Simulation summary

Within r²SCAN, RuAuTe₄ (P2/m) is found to have a volume of 27.2 Å³ per atom.
Within r²SCAN, interstitial O in Al2GeO5 (Pnnm) is found to have a binding energy of one added O atom of -1.92 eV, a volume that one added O atom takes up of 5.3 Å³ and a change of the cell's net moment with one O atom added of 0.00 μB.
Within r²SCAN, the Sn₄In₂NiLu₂(041) surface (Cmmm) (NSP calculation) is found to have a work function of 3.91 eV.
Within r²SCAN, the WTi₉Sc₈B₃₆(101̄4) surface (R3̄m) is found to have a surface energy of 3.43 J/m².